Computed values

Formula  System  Method  Remark  Result
gaseous RhBr4⁻  triplet, anion of: rhodium tetrabromide  r2SCAN-D4//ωB97X-D3(BJ)  a ground state's spin is unsure  singlet–triplet splitting ΔE_ST (singlet minus triplet, no ZPE) 0.35 eV
interstitial H in amorphous In-Ga-Zn oxide (In:Ga:Zn = 1:1:2)  mean over 3 sites with 1 In + 1 Ga around the hydroxyl's O, Fermi level at the conduction band minimum, against ½H2  HSE06  a learned potential made the glass; not checked against measurements  formation energy at charge +1 -0.80 eV
monoclinic ZrO2, space group P21/c  epitaxially strained to the (011) plane of the polar phase at +2% biaxial strain, in its own lowest-energy orientation  r2SCAN+rVV10  -  β angle 94.2 °; volume/cation 33.43 Å³; σ_∥ (mean in-plane stress, tensile positive) -3.0 GPa
β-Si3N4(0001) with 6.0 NH2/nm² and 6.0 NH/nm²  band of the symmetric N-H stretch of weakly hydrogen-bonded NH2 bonded to Si (2 modes per cell) at the reacting site before the step N-H* + SiMe2(NMe2)2 → N-SiMe2(NMe2)* + HNMe2, 1.5 nm² surface cell  PBEsol  not checked against measurements  infrared intensity per cell for polarization perpendicular to the surface 3.9 km/mol